Simulation summary

A surface Ge atom (bonded to 2 Si and Ge, and to F of the adsorbate; 0.5 Å below the adsorbate-free surface's top heavy atom) beside reacted SF6 (split into F3S (on Ge), F (on Ge) and 2 × F (on Si)) on bare Si0.5Ge0.5(100), with buckled dimers (p(2×2)) (coverage 0.82 per nm²) was studied in r²SCAN ΔSCF on r²SCAN+rVV10 geometries (remark: its lab check passed, but had no case like this; one random arrangement of the alloy; a 3p hole stands in for the 3d one; other products may be lower), where its core-level Ge 3d5/2 binding energy (from the vacuum level of the adsorbate-free surface, calibrated to one measured line) equals 34.63 eV, its core-level Ge 3d5/2 binding-energy shift (relative to the substrate's own line) equals 0.71 eV, its initial-state part of the Ge 3d5/2 shift (relative to the substrate's own line) equals 0.39 eV and its final-state (screening) part of the Ge 3d5/2 shift (relative to the substrate's own line) equals 0.32 eV.
Within r²SCAN ΔSCF on r²SCAN+rVV10 geometries, a surface Ge atom (bonded to 3 Ge, and to O of the adsorbate; 0.6 Å below the adsorbate-free surface's top heavy atom) beside intact adsorbed SiMe3(OMe) on p(2×2) asymmetric-dimer reconstruction of clean Ge(100) (adsorbed at a surface density of 0.78 × 10¹⁴ per cm²) (remark: its lab check passed, but had no case like this; a 3p hole stands in for the 3d one) is found to have a core-level Ge 3d5/2 binding energy (from the vacuum level of the adsorbate-free surface, calibrated to one measured line) of 34.33 eV, a core-level Ge 3d5/2 binding-energy shift (relative to the substrate's own line) of 0.53 eV, an initial-state part of the Ge 3d5/2 shift (relative to the substrate's own line) of 0.41 eV and a final-state (screening) part of the Ge 3d5/2 shift (relative to the substrate's own line) of 0.12 eV.